Task: estimate the DD-r2SCAN result for Y on In's site in bixbyite In2O3 in Ia-3 (on the In site with 6 O neighbours at a mean 2.19 Å, net spin 1 μB at charge +1 and 0 μB at charge 0) (remark: from an extrapolated curve; such values missed their lab check).
Answer: reorganization energy in charge state +1, from the optimized geometry of charge state 0 1.03 eV and Huang–Rhys factor S for relaxation in charge state +1 from the geometry of charge state 0 35

Task: estimate the DD-r2SCAN result for a Mo-on-Al substitution in AlN (total magnetic moment 2 μB for q = +1 and 1 μB for q = 0) (remark: the spin is unsure; a lower electronic state was found; such values missed their lab check).
Answer: reorganization energy in charge state +1, from the optimized geometry of charge state 0 0.77 eV, Huang–Rhys factor S for relaxation in charge state +1 from the geometry of charge state 0 16, energy of the effective phonon mode at charge +1, 1D configuration coordinate for the +1/0 transition 41 meV, reorganization energy in charge state 0, from the optimized geometry of charge state +1 0.76 eV, Huang–Rhys factor S for relaxation in charge state 0 from the geometry of charge state +1 16 and energy of the effective phonon mode at charge 0, 1D configuration coordinate for the +1/0 transition 41 meV

Task: estimate the DD-r2SCAN result for a B-on-Si substitution complexed with a Mg-on-Si substitution in 4H-SiC in P6$_{3}$mc (kk configuration on Si sites, total magnetic moment 3 μ_B for q = 0 and 2 μ_B for q = -1, metastable configuration for q = -1) (remark: the spin is unsure; such values missed their lab check).
Answer: reorganization energy in charge state 0, from the optimized geometry of charge state -1 0.30 eV, Huang–Rhys factor S for relaxation in charge state 0 from the geometry of charge state -1 4.6, energy of the effective phonon mode at charge 0, 1D configuration coordinate for the 0/-1 transition 55 meV, reorganization energy in charge state -1, from the optimized geometry of charge state 0 0.31 eV, Huang–Rhys factor S for relaxation in charge state -1 from the geometry of charge state 0 4.3 and energy of the effective phonon mode at charge -1, 1D configuration coordinate for the 0/-1 transition 63 meV

Q: What does HSE06 give for an Ag-on-Ge substitution in rutile GeO$_{2}$ (total magnetic moment 1 μB for q = 0 and 2 μB for q = -1) (remark: such values missed their lab check)?
A: The reorganization energy in charge state 0, from the optimized geometry of charge state -1 is 0.88 eV, the Huang–Rhys factor S for relaxation in charge state 0 from the geometry of charge state -1 is 12, the energy of the effective phonon mode at charge 0, 1D configuration coordinate for the 0/-1 transition is 64 meV, the reorganization energy in charge state -1, from the optimized geometry of charge state 0 is 0.97 eV, the Huang–Rhys factor S for relaxation in charge state -1 from the geometry of charge state 0 is 14 and the energy of the effective phonon mode at charge -1, 1D configuration coordinate for the 0/-1 transition is 65 meV.

Q: What does HSE06 give for an Al-on-Hf substitution complexed with an O vacancy in monoclinic HfO$_{2}$ in P2$_{1}$/c (oxygen site having 4 hafnium neighbours, mean distance 2.20 Å, excess of spin-up over spin-down worth 0 μB at charge -1 and 1 μB at charge -2) (remark: the pair isn't bound at some charges; from an extrapolated curve; such values missed their lab check)?
A: The reorganization energy in charge state -2, from the optimized geometry of charge state -1 is 0.68 eV and the Huang–Rhys factor S for relaxation in charge state -2 from the geometry of charge state -1 is 18.

Task: estimate the HSE06 result for an As vacancy complexed with H at an interstitial site in GaAs (total magnetic moment 1 μB for q = +1 and 0 μB for q = 0) (remark: one charge is never the lowest (negative U); such values missed their lab check).
Answer: reorganization energy in charge state 0, from the optimized geometry of charge state +1 0.79 eV

Q: What does HSE06 give for a Pt substitutional in diamond (C) (net magnetization 0 μB (q = 0), 1 μB (q = -1), metastable geometry for q = -1) (remark: the spin is unsure; such values missed their lab check)?
A: The reorganization energy in charge state 0, from the optimized geometry of charge state -1 is 0.16 eV, the Huang–Rhys factor S for relaxation in charge state 0 from the geometry of charge state -1 is 4.1, the energy of the effective phonon mode at charge 0, 1D configuration coordinate for the 0/-1 transition is 39 meV, the reorganization energy in charge state -1, from the optimized geometry of charge state 0 is 0.14 eV, the Huang–Rhys factor S for relaxation in charge state -1 from the geometry of charge state 0 is 3.9 and the energy of the effective phonon mode at charge -1, 1D configuration coordinate for the 0/-1 transition is 37 meV.

Task: estimate the DD-r2SCAN result for a Si-on-N antisite defect complexed with H at an interstitial site in beta-Si$_{3}$N$_{4}$ (nitrogen site having 3 silicon neighbours, mean distance 1.74 Å, excess of spin-up over spin-down worth 0 μB at charge 0 and 1 μB at charge -1) (remark: one charge is never the lowest (negative U); such values missed their lab check).
Answer: reorganization energy in charge state 0, from the optimized geometry of charge state -1 1.83 eV and reorganization energy in charge state -1, from the optimized geometry of charge state 0 1.12 eV